First-principles data

AlB7N6P2 (Cm); PBE+D3(BJ); mean atomic volume 10.8 A^3/atom
Zr₃Cu (Pm3̄m), -0.5% uniaxial strain along [111]; PET-OMat-S (machine-learned potential); mean atomic volume 20.1 A^3/atom
As₂Sb₂SeTe₅ (Cm); DFT-LDA; mean atomic volume 28.2 A^3/atom
Pd3Cu (Cmmm), -0.8% biaxial strain in the (001) plane; MEAM (force field); mean atomic volume 13.8 A^3/atom